Relaxed structures from a DFT study of the aqueous equilibrium [Ce(C6H5O7)(H2O)5]⁺ ⇌ [Ce(C6H5O7)(OH)(H2O)4] + H⁺; ligand, in any protonation state: citrate

They can include metastable forms and fragments. Learned potentials proposed many of the starting structures.

A dissolved species (6 C, 1 Ce, 12 H and 11 O atoms, singlet), relaxed in B3LYP-D4 in a continuum of water:
30
pbc="F F F"
Ce 1.864 0.456 0.762
O -0.073 -0.452 -0.676
C -1.351 -0.258 -0.054
C -1.82 1.17 -0.362
C -0.927 2.334 0.062
O 0.275 2.085 0.458
O -1.383 3.483 -0.016
C -2.372 -1.251 -0.629
C -1.955 -2.69 -0.474
O -2.973 -3.538 -0.433
O -0.787 -3.053 -0.423
C -1.197 -0.457 1.485
O 0 -0.391 1.938
O -2.207 -0.641 2.174
H -1.948 1.258 -1.453
H -2.812 1.328 0.084
H -2.475 -1.068 -1.712
H -3.358 -1.093 -0.177
O 2.699 -1.403 0.172
O 2.793 0.589 2.672
O 3.66 2.228 0.359
O 2.13 1.01 -1.758
H 0.084 -1.422 -0.707
H -2.643 -4.457 -0.39
H 2.472 -1.884 -0.64
H 2.566 1.278 3.318
H 3.488 2.874 -0.345
H 3.91 2.75 1.139
H 2.94 0.662 -2.165
H 1.4 0.556 -2.21

A dissolved species (6 C, 1 Ce, 14 H and 12 O atoms, singlet), relaxed in B3LYP-D4 in a continuum of water:
33
pbc="F F F"
Ce 1.389 0.182 -0.598
O -0.484 -0.681 0.121
C -1.717 -0.048 -0.148
C -1.972 1.071 0.881
C -0.897 2.15 0.99
O 0.23 1.969 0.393
O -1.142 3.165 1.664
C -2.845 -1.102 -0.105
C -2.86 -1.97 1.14
O -1.679 -2.289 1.656
O -3.89 -2.407 1.632
C -1.639 0.571 -1.571
O -0.456 0.622 -2.063
O -2.662 0.99 -2.129
H -2.062 0.618 1.882
H -2.931 1.566 0.672
H -3.829 -0.631 -0.215
H -2.71 -1.797 -0.952
O 3.92 0.606 -0.336
O 1.973 -0.962 -2.291
O 2.013 0.385 1.92
O 2.072 2.186 -2.055
O 2.132 -2.083 0.389
H -0.968 -1.779 1.145
H 4.447 0.351 -1.111
H 4.327 0.145 0.415
H 1.325 -1.395 -2.871
H 2.348 -0.398 2.384
H 1.27 0.706 2.456
H 1.324 2.466 -2.609
H 2.308 2.972 -1.536
H 2.078 -2.784 -0.28
H 1.587 -2.395 1.131

A dissolved species (6 C, 1 Ce, 12 H and 11 O atoms, singlet), relaxed in B3LYP-D4 in a continuum of water:
30
pbc="F F F"
Ce 0.904 1.115 -0.413
O 0.17 -0.613 0.725
C -1.018 -1.254 0.313
C -2.249 -0.48 0.819
C -2.362 0.991 0.43
O -1.307 1.608 0.002
O -3.451 1.564 0.565
C -1.055 -2.688 0.88
C 0.177 -3.524 0.59
O 1.337 -2.879 0.573
O 0.138 -4.733 0.419
C -1.03 -1.277 -1.248
O -0.208 -0.451 -1.793
O -1.799 -2.021 -1.864
H -3.173 -0.988 0.507
H -2.229 -0.505 1.922
H -1.129 -2.617 1.978
H -1.939 -3.228 0.521
O 2.871 0.352 -0.52
O 1.391 1.924 1.938
O 1.092 1.838 -2.839
O 1.408 3.636 -0.466
H 1.922 2.263 -3.109
H 3.606 0.939 -0.767
H 0.801 2.631 2.247
H 2.127 3.93 0.117
H 1.6 4.026 -1.334
H 1.308 1.216 2.598
H 1.15 -1.892 0.684
H 0.947 1.117 -3.474

A dissolved species (6 C, 1 Ce, 10 H and 10 O atoms, singlet), relaxed in B3LYP-D4 in a continuum of water:
27
pbc="F F F"
Ce 0.945 1.728 -0.299
O 0.14 -0.286 -0.309
C -1.178 -0.491 0.168
C -1.177 -0.594 1.706
C -0.532 0.553 2.484
O 0.162 1.434 1.839
O -0.676 0.59 3.713
C -1.746 -1.778 -0.465
C -0.87 -3.008 -0.314
O 0.444 -2.82 -0.38
O -1.325 -4.133 -0.186
C -2.041 0.727 -0.271
O -1.355 1.751 -0.656
O -3.271 0.684 -0.211
H -2.205 -0.716 2.075
H -0.629 -1.505 1.999
H -2.739 -2.006 -0.059
H -1.857 -1.617 -1.551
O 1.569 1.491 -2.713
O 1.305 3.803 -0.231
O 3.111 0.639 0.303
H 0.622 -1.832 -0.427
H 2.32 2.004 -3.054
H 1.673 0.594 -3.072
H 2.219 4.139 -0.225
H 3.154 -0.328 0.222
H 3.935 0.977 -0.086

A dissolved species (6 C, 1 Ce, 12 H and 11 O atoms, singlet), relaxed in B3LYP-D4 in a continuum of water:
30
pbc="F F F"
Ce -0.171 -0.254 -2.173
O -0.27 -1.024 0.257
C -0.541 0.007 1.215
C 0.718 0.85 1.486
C 1.43 1.512 0.305
O 1.136 1.141 -0.895
O 2.292 2.367 0.55
C -1.026 -0.697 2.506
C -1.145 0.116 3.786
O -1.808 1.256 3.739
O -0.684 -0.289 4.845
C -1.646 0.869 0.554
O -1.757 0.793 -0.705
O -2.349 1.607 1.278
H 0.483 1.643 2.211
H 1.462 0.195 1.971
H -2.013 -1.148 2.311
H -0.322 -1.512 2.714
O -1.044 -2.152 -2.511
O -1.243 0.783 -3.685
O 1.609 -0.031 -3.974
O 1.833 -1.786 -1.559
H 0.523 -1.529 0.508
H -2.092 1.468 2.781
H -0.912 -2.914 -1.923
H -1.244 1.752 -3.747
H 2.533 -0.047 -3.676
H 1.529 0.751 -4.543
H 2.069 -2.438 -2.239
H 2.649 -1.288 -1.386

A dissolved species (6 C, 1 Ce, 12 H and 11 O atoms, singlet), relaxed in B3LYP-D4 in a continuum of water:
30
pbc="F F F"
Ce -0.156 1.577 0.333
O -0.801 -0.408 -0.353
C -0.261 -1.56 0.257
C -0.997 -1.86 1.576
C -1.03 -0.745 2.619
O -0.808 0.47 2.238
O -1.304 -1.034 3.793
C -0.409 -2.764 -0.696
C 0.148 -2.546 -2.09
O 0.027 -1.32 -2.588
O 0.65 -3.438 -2.757
C 1.245 -1.286 0.564
O 1.57 -0.041 0.547
O 2.016 -2.215 0.824
H -0.581 -2.762 2.047
H -2.049 -2.083 1.329
H 0.054 -3.661 -0.269
H -1.486 -2.969 -0.821
O -1.394 3.201 0.904
O 1.569 2.709 1.789
O -1.374 1.987 -1.859
O 1.555 2.523 -1.299
H -0.364 -0.728 -1.869
H -1.441 4.016 0.375
H 1.629 3.676 1.722
H 2.481 2.382 1.723
H -1.105 1.42 -2.6
H -1.36 2.894 -2.205
H 2.482 2.403 -1.034
H 1.494 2.162 -2.199

A dissolved species with 12 outer waters (6 C, 1 Ce, 38 H and 24 O atoms, singlet), relaxed in B3LYP-D4 in a continuum of water:
69
pbc="F F F"
Ce 0.011 0.778 -0.688
O -1.825 -0.422 -0.762
C -3.033 0.111 -1.256
C -3.77 0.852 -0.126
C -2.978 1.947 0.582
O -1.721 2.074 0.323
O -3.57 2.68 1.391
C -3.896 -1.04 -1.822
C -4.066 -2.223 -0.889
O -3.03 -2.5 -0.094
O -5.062 -2.926 -0.869
C -2.689 1.105 -2.396
O -1.448 1.418 -2.469
O -3.579 1.55 -3.133
H -4.062 0.125 0.649
H -4.701 1.299 -0.505
H -4.889 -0.683 -2.117
H -3.402 -1.441 -2.723
O 2.607 0.887 -0.19
O 0.993 -0.153 -2.419
O 0.534 1.041 1.855
O 0.716 3.047 -1.266
O 0.465 -1.461 0.383
H -2.322 -1.773 -0.239
H 3.037 0.969 -1.071
H 2.91 0.008 0.165
H 0.403 -0.368 -3.159
H 1.435 0.705 1.993
H -0.045 0.385 2.319
H 0.353 3.722 -0.633
H 1.644 3.32 -1.495
H 0.177 -2.181 -0.247
H -0.062 -1.534 1.215
O 3.336 1.101 -2.869
H 2.471 0.613 -2.891
H 4.006 0.482 -3.194
O -3.441 -1.783 2.662
H -3.442 -2.186 1.772
H -3.687 -2.503 3.264
O 3.159 -1.601 0.658
H 2.182 -1.696 0.739
H 3.538 -1.737 1.556
O -0.491 4.551 0.631
H -1.073 3.759 0.659
H 0.161 4.383 1.353
O -0.07 -3.272 -1.481
H 0.869 -3.404 -1.715
H -0.415 -4.094 -1.073
O 3.271 3.722 -1.862
H 3.582 3.636 -0.936
H 3.469 2.856 -2.277
O -0.811 -1.133 2.783
H -1.78 -1.349 2.804
H -0.426 -1.562 3.562
O 3.575 3.192 0.904
H 3.28 2.288 0.629
H 4.428 3.066 1.345
O 2.606 -2.428 -2.08
H 2.06 -1.618 -2.218
H 2.985 -2.298 -1.191
O 1.345 3.697 2.528
H 0.957 2.8 2.473
H 2.179 3.61 2.012
O -1.706 -5.079 -0.141
H -2.264 -4.288 -0.007
H -1.43 -5.342 0.75
O 4.305 -1.951 3.154
H 3.847 -2.609 3.701
H 4.29 -1.141 3.688

A dissolved species with 12 outer waters (6 C, 1 Ce, 38 H and 24 O atoms, singlet), relaxed in B3LYP-D4 in a continuum of water:
69
pbc="F F F"
Ce -0.127 -0.239 -0.422
O -2.118 -0.81 0.256
C -3.29 -0.163 -0.184
C -3.461 1.2 0.534
C -2.356 2.212 0.264
O -1.143 1.781 0.217
O -2.638 3.414 0.116
C -4.502 -1.079 0.074
C -4.609 -1.607 1.494
O -3.466 -1.885 2.111
O -5.678 -1.822 2.044
C -3.121 0.123 -1.698
O -1.892 0.175 -2.071
O -4.097 0.332 -2.426
H -3.465 1.014 1.622
H -4.426 1.647 0.265
H -5.441 -0.574 -0.183
H -4.411 -1.968 -0.572
O 2.334 -0.076 0.19
O 0.411 -1.511 -2.15
O 0.114 -0.052 2.119
O 0.925 1.456 -1.965
O 0.241 -2.58 0.51
H -2.707 -1.58 1.517
H 2.872 0.151 -0.609
H 2.661 -0.961 0.506
H 0.101 -1.177 -3.007
H 1.007 0.168 2.422
H -0.135 -0.891 2.581
H 0.311 1.693 -2.707
H 1.151 2.332 -1.544
H -0.117 -3.258 -0.114
H -0.179 -2.708 1.397
O -0.596 -3.976 -1.652
H -0.23 -3.127 -2.011
H 0.01 -4.668 -1.958
O 3.533 0.581 -2.198
H 2.624 0.908 -2.383
H 3.507 -0.372 -2.452
O 3.023 -2.114 -2.617
H 2.065 -1.946 -2.414
H 3.361 -2.584 -1.84
O -1.037 4.429 -1.976
H -0.103 4.344 -1.705
H -1.549 4.141 -1.187
O -0.605 -2.495 3.065
H -1.518 -2.637 3.357
H -0.017 -2.972 3.704
O 1.632 3.856 -0.95
H 2.596 3.657 -0.907
H 1.329 3.814 -0.009
O 0.708 3.403 1.596
H 0.058 2.78 1.207
H 1.49 2.855 1.83
O 2.915 -2.551 1.072
H 1.979 -2.766 0.847
H 3.454 -3.091 0.474
O -1.025 2.228 -3.701
H -1.146 3.031 -3.14
H -1.53 1.52 -3.244
O 4.237 2.892 -0.593
H 3.997 2.61 0.315
H 4.161 2.075 -1.124
O 3.079 1.96 1.837
H 2.828 1.142 1.341
H 3.545 1.659 2.631
O 1.096 -3.795 4.744
H 1.678 -3.181 5.219
H 1.701 -4.36 4.238

A dissolved species with 12 outer waters (6 C, 1 Ce, 40 H and 25 O atoms, singlet), relaxed in B3LYP-D4 in a continuum of water:
72
pbc="F F F"
Ce -1.405 -0.276 -0.22
O 0.303 -1.642 -0.808
C 0.072 -2.649 -1.774
C -0.639 -3.864 -1.136
C -1.958 -3.612 -0.411
O -2.261 -2.406 -0.067
O -2.684 -4.582 -0.145
C 1.425 -3.079 -2.375
C 2.458 -3.516 -1.354
O 2.382 -2.949 -0.151
O 3.345 -4.316 -1.601
C -0.846 -2.068 -2.878
O -1.543 -1.054 -2.501
O -0.902 -2.583 -4
H 0.031 -4.313 -0.384
H -0.813 -4.636 -1.9
H 1.299 -3.887 -3.105
H 1.867 -2.218 -2.905
O -0.771 1.908 1.042
O -3.19 0.73 -0.723
O -2.791 -0.362 1.995
O -0.345 1.543 -1.665
O 2.175 0.392 -1
O -0.064 -0.922 1.918
H 1.589 -2.32 -0.143
H 0.059 1.779 1.585
H -0.536 2.526 0.33
H -3.906 1.054 -0.117
H -2.167 -0.802 2.596
H -2.9 0.555 2.352
H 0.612 1.345 -1.67
H -0.652 1.496 -2.607
H 2.062 0.733 -0.098
H 1.585 -0.397 -1.048
H 0.562 -0.197 2.181
H 0.478 -1.713 1.783
O 1.351 1.278 2.503
H 1.318 1.57 3.445
H 2.254 1.516 2.154
O 3.215 2.439 -2.562
H 2.82 1.649 -2.133
H 2.566 2.713 -3.228
O -1.493 1.202 -4.113
H -2.328 1.649 -3.837
H -1.606 0.289 -3.77
O 4.727 -2.391 1.337
H 4.509 -2.259 2.272
H 3.891 -2.685 0.922
O 3.758 1.996 1.545
H 4.201 1.29 1.017
H 3.605 2.731 0.905
O -3.78 2.22 -2.94
H -3.699 3.148 -2.674
H -3.571 1.701 -2.121
O -5.475 -1.006 1.716
H -4.509 -0.952 1.894
H -5.879 -1.213 2.573
O 3.31 4.019 -0.306
H 2.438 4.422 -0.176
H 3.238 3.523 -1.158
O -5.182 1.672 0.937
H -5.447 0.787 1.274
H -4.552 2.011 1.606
O -2.985 2.295 2.585
H -2.813 2.667 3.462
H -2.142 2.372 2.077
O 1.207 2.056 5.139
H 0.596 1.494 5.641
H 0.85 2.953 5.243
O 4.839 0.002 -0.091
H 4.855 -0.83 0.436
H 3.986 -0.028 -0.571

A dissolved species with 12 outer waters (6 C, 1 Ce, 40 H and 25 O atoms, singlet), relaxed in B3LYP-D4 in a continuum of water:
72
pbc="F F F"
Ce -0.286 0.296 0.148
O 1.532 -0.946 -0.31
C 1.399 -2.087 -1.137
C 0.802 -3.273 -0.344
C -0.564 -3.067 0.304
O -0.97 -1.863 0.528
O -1.226 -4.064 0.627
C 2.784 -2.462 -1.702
C 3.86 -2.664 -0.653
O 3.756 -1.933 0.458
O 4.802 -3.423 -0.8
C 0.427 -1.72 -2.281
O -0.357 -0.755 -2.026
O 0.423 -2.368 -3.35
H 1.49 -3.521 0.481
H 0.746 -4.161 -0.987
H 2.73 -3.368 -2.315
H 3.137 -1.642 -2.349
O 0.32 2.512 1.338
O -2.16 0.957 -0.625
O -1.827 0.542 2.247
O 0.587 1.994 -1.563
O 3.159 1.18 -1.227
O 1.012 -0.296 2.351
H 2.904 -1.392 0.403
H 1.144 2.88 0.982
H -0.361 3.231 1.23
H -2.768 1.446 -0.029
H -1.317 0.879 3.01
H -2.431 1.291 1.991
H 1.57 1.907 -1.5
H 0.355 1.777 -2.509
H 3.638 1.515 -0.454
H 2.696 0.373 -0.909
H 0.841 0.348 3.079
H 1.967 -0.265 2.191
O -0.842 4.365 -1.602
H -0.374 5.094 -2.035
H -0.2 3.615 -1.563
O 0.861 -2.917 3.452
H 1.784 -3.196 3.265
H 0.812 -2.02 3.063
O -5.325 1.949 3.291
H -4.946 1.049 3.447
H -5.216 2.417 4.133
O -0.538 -0.751 -5.347
H 0.052 -0.868 -6.106
H -0.219 -1.397 -4.67
O -4.141 -0.554 3.432
H -3.951 -0.905 4.316
H -3.264 -0.321 3.056
O 3.516 -3.602 2.802
H 4.172 -3.374 3.479
H 3.712 -3.007 2.052
O 0.116 1.686 3.947
H 0.436 2.11 4.757
H 0.312 2.291 3.2
O -3.479 2.452 1.329
H -4.175 2.468 2.028
H -2.975 3.293 1.348
O -1.562 4.412 0.996
H -1.404 5.259 1.439
H -1.36 4.558 0.035
O 1.041 -5.051 -3.697
H 1.426 -5.106 -4.584
H 0.881 -4.09 -3.556
O -0.244 1.731 -4.117
H -1.156 1.97 -3.83
H -0.329 0.849 -4.55
O -2.601 2.521 -2.862
H -2.143 3.321 -2.533
H -2.489 1.888 -2.112
